First-principles data

r2SCAN+U predicts that Co3Al2Si3O12 in Ia-3d has a rms displacement along one axis at 0 K (Co) of 0.048 Å, a rms displacement along one axis at 0 K (Al) of 0.042 Å, a rms displacement along one axis at 0 K (Si) of 0.039 Å and a rms displacement along one axis at 0 K (O) of 0.052 Å. r2SCAN+rVV10 gives HfSnS3 in Pnma a rms displacement along one axis at 0 K (Hf) of 0.035 Å, a rms displacement along one axis at 0 K (Sn) of 0.048 Å and a rms displacement along one axis at 0 K (S) of 0.051 Å. r2SCAN gives A15 Zr3Au in Pm-3n a rms displacement along one axis at 0 K (Zr) of 0.038 Å and a rms displacement along one axis at 0 K (Au) of 0.032 Å. r2SCAN+rVV10 gives Gd6NiTe2 in P-62m a rms displacement along one axis at 0 K (Gd) of 0.037 Å, a rms displacement along one axis at 0 K (Ni) of 0.054 Å and a rms displacement along one axis at 0 K (Te) of 0.037 Å.